DFT results

At the r²SCAN level, SnSc₂Y [Cmcm] shows a magnetic moment of 0.00 μ_B/atom.
According to r²SCAN, InNaTe₂ [Ibam] has a magnetic moment of 0.00 μ_B/atom.
According to r²SCAN, Fe₃Mn₃Si₂ [R3m] (remark: the magnetic order is undecided) has a magnetic moment of 0.00 μ_B/atom.
According to r²SCAN, Ru₈Al₇CuO₃₂ [P-1] (remark: the magnetic order is undecided) has a magnetic moment of 0.00 μ_B/atom.
At the r²SCANh level, AlTe₈Se₇O₃₂ [P1] (remark: the magnetic order is undecided) shows a magnetic moment of 0.02 μ_B/atom.
At the r²SCAN level, SnGa₈ [I4/mmm] shows a magnetic moment of 0.00 μ_B/atom.
According to PBE0, Ti₈MgCa₃F₄₀ [Cm] has a magnetic moment of 0.00 μ_B/atom.
At the r²SCAN level, Ga₃ScS₆ [R-3] shows a magnetic moment of 0.00 μ_B/atom.